Simulation summary

formula	space group	case	theory	result
ordered ZnGe$_{0.25}$Si$_{0.75}$N$_{2}$	#81	+1.6% (110) biaxial strain, out-of-plane dimension fixed	r2SCAN meta-GGA	mean distance to the nearest neighbour 1.843 Å; shortest distance from N to its first shell of neighbours 1.760 Å; longest distance from N to its first shell of neighbours 2.074 Å
calcite calcium carbonate	-	under +1.5% shear between [1$\bar{1}$00] and [0001]	r2SCAN meta-GGA	mean distance to the nearest neighbour 1.504 Å; shortest distance from O to its first shell of neighbours 1.291 Å; longest distance from O to its first shell of neighbours 1.291 Å
Cs$_{4}$WTeO$_{6}$	#143	under +6.75% shear between [1$\bar{1}$00] and [11$\bar{2}$0]	DFT-LDA	mean distance to the nearest neighbour 2.193 Å; shortest distance from O to its first shell of neighbours 1.774 Å; longest distance from O to its first shell of neighbours 1.873 Å
TaSnS$_{3}$Se	-	ultrathin sheet, biaxially strained in plane by -1%	r2SCAN meta-GGA	mean distance to the nearest neighbour 2.489 Å; height between the outermost atoms 2.993 Å; shortest distance from Ta to its first shell of neighbours 2.377 Å; longest distance from Ta to its first shell of neighbours 2.649 Å
InI	-	sheet	DFT (PBEsol)	mean distance to the nearest neighbour 3.165 Å; height between the outermost atoms 3.478 Å; lattice constant a 4.767 Å; mean distance from the In site to its 5 nearest neighbours 3.341 Å
Ca$_{2}$SrIrO$_{6}$	#225	constrained to the Ba$_{2}$SrIrO$_{6}$ lattice	DFT (PBEsol)	mean distance to the nearest neighbour 2.188 Å; mean distance from the Ca site to its 12 nearest neighbours 3.030 Å
B$_{6}$N$_{5}$As	#187	constrained to the B$_{6}$N$_{5}$P lattice	r²SCAN+D3(BJ)	mean distance to the nearest neighbour 1.527 Å; mean distance from the As site to its 3 nearest neighbours 1.527 Å
ordered Ba$_{0.5}$Sr$_{0.5}$ZrO$_{3}$	#225	constrained to the BaSrTi$_{2}$O$_{6}$ lattice	DFT (PBEsol)	mean distance to the nearest neighbour 2.131 Å; mean distance from the Zr site to its 6 nearest neighbours 1.968 Å
TlInTi$_{2}$S$_{6}$	#25	constrained to the TlGaTi$_{2}$S$_{6}$ lattice	DFT (PBEsol)	mean distance to the nearest neighbour 2.392 Å; mean distance from the In site to its 4 nearest neighbours 2.494 Å
SiO2	Fd-3m	+1% biaxial strain in the (111) plane, other dimensions held	DFT (PBEsol)	mean distance to the nearest neighbour 1.618 Å; shortest distance from Si to its first shell of neighbours 1.616 Å; longest distance from Si to its first shell of neighbours 1.621 Å
IrNiSi$_{2}$	#31	under +1.5% shear between [100] and [001]	r2SCAN meta-GGA	mean distance to the nearest neighbour 2.348 Å; shortest distance from Ir to its first shell of neighbours 2.345 Å; longest distance from Ir to its first shell of neighbours 2.918 Å
Hf$_{3}$P$_{2}$S$_{3}$	#189	-4.5% (0001) biaxial strain, out-of-plane dimension fixed	DFT (PBE)	mean distance to the nearest neighbour 2.478 Å; shortest distance from Hf to its first shell of neighbours 2.395 Å; longest distance from Hf to its first shell of neighbours 2.726 Å
CdZnS2	C2/m	on the lattice of CuZnS2	DFT (PBEsol)	mean distance to the nearest neighbour 2.272 Å; mean distance from the Cd site to its 4 nearest neighbours 2.415 Å
VCo2Ge	Fm-3m	on the lattice of VCo2Si	DFT (PBE)	mean distance to the nearest neighbour 2.455 Å; mean distance from the Ge site to its 8 nearest neighbours 2.455 Å
PbMg$_{3}$S$_{2}$Se$_{2}$	#35	constrained to the CdMg$_{3}$S$_{2}$Se$_{2}$ lattice	DFT (PBEsol)	mean distance to the nearest neighbour 2.471 Å; mean distance from the Pb site to its 4 nearest neighbours 2.773 Å
TiTaNbCo$_{9}$	#99	+1.6% (100) biaxial strain, out-of-plane dimension fixed	DFT (PBE)	mean distance to the nearest neighbour 2.564 Å; shortest distance from Ta to its first shell of neighbours 2.576 Å; longest distance from Ta to its first shell of neighbours 2.616 Å